Computed values

| compound | symmetry | case | functional | remark | result |
|---|---|---|---|---|---|
| SnGeSi10 | Cm, No. 8 | -2% biaxial strain parallel to (100) | AM05 | doubtful: the gap is so narrow that the bands may be inverted | hole mass (harmonic mean over directions) 0.207 m_e |
| Sr3PbF8 | Pm-3m, No. 221 | - | PBEsol+D3 | - | hole mass (harmonic mean over directions) 2.507 m_e; shear modulus (Hill average) 32.93 GPa; Young's modulus (Hill average) 87.24 GPa; elastic constant C11 131.3 GPa; elastic constant C12 58.73 GPa |